DFT results

When CoIr₂Si₃Ti₃ (space group P3m1, #156) is calculated with OFR2, the average DOS within approximately ±0.2 eV of the Fermi level is 0.689 states/eV per atom.

When Hf₂Se₁₀Sn₂Zr (space group P3̄m1, #164) is calculated with PET-MAD-S 1.6+D3(BJ) (machine-learned potential), the formation energy from the elements is -1.11 eV/atom.